{"formula": "CuRhLa2Ge4", "sg": "#38", "xc": "DFT-r2SCAN", "rigidity modulus [GPa]": 45.1, "Young's modulus [GPa]": 117, "Poisson's ratio (μ)": 0.30, "mass density [g/cm³]": 7.47, "K [GPa]": 96.2, "A^U": 0.22}